When Y2GaP [Cmcm] is calculated with r2SCAN, the free path beyond which half of the heat is carried at 300 K by the Boltzmann equation in r2SCAN is 34.1 nm and the share of the heat-carrying phonons' scattering that is by four-phonon collisions at 300 K by the Boltzmann equation in r2SCAN is 7.8 %.